r2SCAN+D3(BJ)+SOC run on L12 ZrRh3, zirconium-site hafnium, 1 out of 8 finished: substitution energy = -0.2 eV